Computed values

Crystal & Space group & Case & Functional & Result \\
\hline
GaTi8Nb8Sb7O48 & P1 & - & r2SCANh & theoretical band gap with spin-orbit coupling 3.29 eV; density 5.30 g/cm³; energy above competing phases 31 meV/atom \\
BaZnAsF & P4/nmm & (102) surface & r2SCAN+rVV10 & ionization energy 3.44 eV \\
Cu8Cd4Sn3RuTe8Se8 & Imm2 & - & HSE06 & theoretical band gap 0.70 eV \\
hexagonal ZnIn2S4 & P63mc & - & r2SCAN+rVV10 & shear modulus 21 GPa; Young's modulus 55 GPa \\